Computed values

TiIr (space group Pm$\bar{3}$m)
functional: PBEsol+DMFT
maximum PM-phase persistent d-shell moment: 0.189 μ_B
largest equal-time local magnetic moment of any d shell: 1.586 μ_B
quasiparticle mass enhancement 1/Z: 1.110

Ba$_2$MnZn$_2$As$_2$O$_2$ (space group I4/mmm), (001) in-plane biaxial strain of +0.5%
functional: PBEsol+DMFT
maximum PM-phase persistent d-shell moment: 4.698 μ_B
largest equal-time local magnetic moment of any d shell: 4.727 μ_B

MoPt2-type VPt$_2$ (space group Immm)
functional: PBEsol+DMFT
maximum PM-phase persistent d-shell moment: 0.318 μ_B
largest equal-time local magnetic moment of any d shell: 1.910 μ_B
quasiparticle mass enhancement 1/Z: 1.268

Rh$_3$Sb (space group I4/mmm)
functional: PBEsol+DMFT
maximum PM-phase persistent d-shell moment: 0.262 μ_B
largest equal-time local magnetic moment of any d shell: 1.240 μ_B
quasiparticle mass enhancement 1/Z: 1.279

TiSe$_2$ (titanium(IV) selenide) (space group P6$_3$mc), (0001) in-plane biaxial strain of +0.8%
functional: PBEsol+DMFT
maximum PM-phase persistent d-shell moment: 0.007 μ_B
largest equal-time local magnetic moment of any d shell: 1.462 μ_B
quasiparticle mass enhancement 1/Z: 1.103

ZrTiCu (space group P4/nmm)
functional: PBEsol+DMFT
maximum PM-phase persistent d-shell moment: 0.059 μ_B
largest equal-time local magnetic moment of any d shell: 1.666 μ_B
quasiparticle mass enhancement 1/Z: 1.067

BaSr$_2$NiS$_3$O (space group C2/c)
functional: PBEsol+DMFT
maximum PM-phase persistent d-shell moment: 1.919 μ_B
largest equal-time local magnetic moment of any d shell: 1.963 μ_B

TiSe (space group P-6m2)
functional: PBEsol+DMFT
maximum PM-phase persistent d-shell moment: 0.071 μ_B
largest equal-time local magnetic moment of any d shell: 1.615 μ_B
quasiparticle mass enhancement 1/Z: 1.285

Hf$_2$ZrVN$_4$ (space group Pmmm)
functional: PBEsol+DMFT
maximum PM-phase persistent d-shell moment: 2.184 μ_B
largest equal-time local magnetic moment of any d shell: 2.553 μ_B

RbTl$_2$NbSe$_4$ (space group I$\bar{4}$2m)
functional: PBEsol+DMFT
maximum PM-phase persistent d-shell moment: 0.000 μ_B
largest equal-time local magnetic moment of any d shell: 1.672 μ_B

FePt$_2$Pd (space group P4/mmm)
functional: PBEsol+DMFT
remark: not the ground state
maximum PM-phase persistent d-shell moment: 2.700 μ_B
largest equal-time local magnetic moment of any d shell: 2.900 μ_B

ordered W$_{0.5}$Mo$_{0.5}$Se$_{1.5}$Te$_{0.5}$ (space group P3m1)
functional: PBEsol+DMFT
maximum PM-phase persistent d-shell moment: 0.000 μ_B
largest equal-time local magnetic moment of any d shell: 1.768 μ_B

MoAs (molybdenum monoarsenide) (space group P$\bar{6}$m2)
functional: PBEsol+DMFT
maximum PM-phase persistent d-shell moment: 0.093 μ_B
largest equal-time local magnetic moment of any d shell: 1.753 μ_B
quasiparticle mass enhancement 1/Z: 1.132

Nb$_2$Pt (space group I4/mcm)
functional: PBEsol+DMFT
maximum PM-phase persistent d-shell moment: 0.120 μ_B
largest equal-time local magnetic moment of any d shell: 1.749 μ_B
quasiparticle mass enhancement 1/Z: 1.115

Zr2RuIn (space group P4/mmm), at 4 GPa
functional: PBEsol+DMFT
maximum PM-phase persistent d-shell moment: 0.083 μ_B
largest equal-time local magnetic moment of any d shell: 1.489 μ_B
quasiparticle mass enhancement 1/Z: 1.028

δ′-NbN (space group P63/mmc), +0.5% biaxial strain in the (11-20) plane
functional: PBEsol+DMFT
maximum PM-phase persistent d-shell moment: 0.000 μ_B
largest equal-time local magnetic moment of any d shell: 1.566 μ_B
quasiparticle mass enhancement 1/Z: 1.073

TiZrSnC (space group P6$_3$mc)
functional: PBEsol+DMFT
maximum PM-phase persistent d-shell moment: 0.092 μ_B
largest equal-time local magnetic moment of any d shell: 1.564 μ_B
quasiparticle mass enhancement 1/Z: 1.066

CaTiPt$_2$Al (space group I$\bar{4}$m2)
functional: PBEsol+DMFT
maximum PM-phase persistent d-shell moment: 0.244 μ_B
largest equal-time local magnetic moment of any d shell: 1.616 μ_B
quasiparticle mass enhancement 1/Z: 1.115

TaMn$_2$Ga (space group P4/mmm)
functional: PBEsol+DMFT
maximum PM-phase persistent d-shell moment: 1.236 μ_B
largest equal-time local magnetic moment of any d shell: 2.262 μ_B
quasiparticle mass enhancement 1/Z: 2.690

ScTiCu$_4$Al$_2$ (space group P4/mmm)
functional: PBEsol+DMFT
maximum PM-phase persistent d-shell moment: 0.054 μ_B
largest equal-time local magnetic moment of any d shell: 1.645 μ_B
quasiparticle mass enhancement 1/Z: 1.063

Ta$_2$Co (space group I4/mcm)
functional: PBEsol+DMFT
maximum PM-phase persistent d-shell moment: 0.100 μ_B
largest equal-time local magnetic moment of any d shell: 1.434 μ_B
quasiparticle mass enhancement 1/Z: 1.076

Co$_2$N (dicobalt nitride) (space group Pnnm), +2.4% (001) biaxial strain, out-of-plane dimension fixed
functional: PBEsol+DMFT
maximum PM-phase persistent d-shell moment: 0.363 μ_B
largest equal-time local magnetic moment of any d shell: 1.581 μ_B
quasiparticle mass enhancement 1/Z: 1.752

NiPdZn2As2 (space group P-4m2)
functional: PBEsol+DMFT
maximum PM-phase persistent d-shell moment: 0.041 μ_B
largest equal-time local magnetic moment of any d shell: 0.943 μ_B
quasiparticle mass enhancement 1/Z: 1.090

HfVI$_6$ (space group C2/m), +1.5% (0001) biaxial strain, out-of-plane dimension fixed
functional: PBEsol+DMFT
maximum PM-phase persistent d-shell moment: 2.992 μ_B
largest equal-time local magnetic moment of any d shell: 3.130 μ_B